First-principles data

According to r2SCAN+rVV10, Cr<sub>2</sub>Mo<sub>2</sub>Te<sub>5</sub> (P-1) has a density ρ of 6.90 g cm⁻³, a signed distance to the hull of all other phases (positive above) of 64 meV per atom, an atomisation energy per atom of 3.86 eV atom⁻¹ and a DOS at the Fermi level of 0.35 per eV per atom.
According to DFT (PBEsol), ThFe<sub>2</sub>GeC (Cmcm) has a density ρ of 10.06 g cm⁻³ and a DOS at the Fermi level of 0.60 per eV per atom.